Calculated properties

* Zr<sub>2</sub>Al<sub>2</sub>O<sub>7</sub> in the amorphous state, reaction Al-O + H2O → Al-OH + H-O of one molecule with one Al-O bond, at one 2.08 Å bond picked as typical, with the attacked Al bonded to 5 O, and the leaving O to 2 Al and 2 Zr at angles of 91°, 94° and 109° to the bond, with the molecule beside it, before it reacts: r²SCAN+rVV10 (remark: a learned potential made the glass; other bonds change too) distance from the attacked Al to the leaving O 2.83 Å, distance from the attacked Al to the molecule's O 2.02 Å, distance from the molecule's O to the transferred H 1.03 Å, distance from the leaving O to the transferred H 2.69 Å